Simulation summary

| compound | space group | system | functional | remark | highest zone-center phonon frequency [cm-1] |
|---|---|---|---|---|---|
| Ag3In2 | P-3m1 | - | PBEsol | without LO-TO splitting | 165 |
| C14Cl8S2 | P21/c | - | rVV10 | without LO-TO splitting | 1528 |
| Au5Mn2Sb | I4/mmm | - | SevenNet-0 (machine-learned potential) | without LO-TO splitting | 199 |
| AsInS2 | R3m | - | PET-OMAD-S (machine-learned potential) | doubtful: it relaxed to a cell whose proportions differ from the given one's by over 8%; without LO-TO splitting | 266 |
| Ru3Cu2 | R-3m | - | PBEsol | without LO-TO splitting | 271 |
| Ba4PbO5 | I4/m | - | PBEsol | without LO-TO splitting | 297 |
| Al5As4P | Imm2 | - | MACE-MPA-0 (machine-learned potential) | without LO-TO splitting | 402 |
| HgPb3S2Se2 | R3m | - | SevenNet-0 (machine-learned potential) | without LO-TO splitting | 231 |
| BaBiCdH | P4/nmm | - | PBEsol | without LO-TO splitting | 711 |
| C6Al2Cl10N2S4 | P-1 | at 2 GPa | PET-OMAD-S+D3(BJ) (machine-learned potential) | without LO-TO splitting | 1528 |
| ClNOY2 | P3m1 | - | r2SCAN | without LO-TO splitting | 558 |
| SiNbO4 | I-4m2 | - | SevenNet-l3i5 (machine-learned potential) | without LO-TO splitting | 752 |
| C3CrN3Nb5 | P3m1 | - | PET-OMat-S (machine-learned potential) | without LO-TO splitting | 678 |
| GeSiO4 | Cmmm | on the lattice of SnSiO4 | PBEsol | without LO-TO splitting | 710 |
| As4Ga3In5Sb4 | R3m | - | PET-MAD-S 1.6 (machine-learned potential) | without LO-TO splitting | 253 |
| C6H2F4O2 | P21/c | +3% biaxial strain in the (010) plane | PET-MAD-S 1.6+D3(BJ) (machine-learned potential) | without LO-TO splitting | 3459 |
| Co2Ga3HfNi2 | P-4m2 | - | MACE-MPA-0 (machine-learned potential) | without LO-TO splitting | 230 |
| C3H9Br2IS | C2/c | at 4 GPa | PET-MAD-S 1.6 (machine-learned potential) | without LO-TO splitting | 3220 |
| TaCr2C | Cmmm | - | PBEsol | without LO-TO splitting | 735 |
| Cl2CrF2K | P4/mmm | - | MACE-MPA-0 (machine-learned potential) | not the ground state; without LO-TO splitting | 439 |
| AgAlPbTe4 | I-4 | - | MACE-MPA-0 (machine-learned potential) | without LO-TO splitting | 277 |
| C6H14O5 | C2 | at 4.5 GPa | PET-OMat-S+D3(BJ) (machine-learned potential) | without LO-TO splitting | 3080 |
| La3Ru2Si3 | C2/m | - | PBEsol | without LO-TO splitting | 420 |
| Zr6CuGa2 | P-62m | - | MACE-MPA-0 (machine-learned potential) | without LO-TO splitting | 180 |
| Lu3PtRh2 | P4/mmm | - | PET-OMAD-S (machine-learned potential) | without LO-TO splitting | 145 |
| P4Ru | C2221 | - | PBEsol | without LO-TO splitting | 523 |
| Mn2Ni3Pd3 | Pmmm | - | PBEsol | without LO-TO splitting | 262 |
| Au2In2SbSn | R3m | - | PBEsol | without LO-TO splitting | 131 |
| AuGeLiZn2 | I4mm | - | HSE06 | without LO-TO splitting | 232 |
| AsIn6N5 | P31m | - | PET-OMAD-S (machine-learned potential) | without LO-TO splitting | 557 |
| Pb4Ga4GeS12 | P-421c | +1.2% biaxial strain in the (001) plane | r2SCAN | without LO-TO splitting | 398 |
| In3Sn4 | C2/m | - | PET-OMAD-S (machine-learned potential) | without LO-TO splitting | 128 |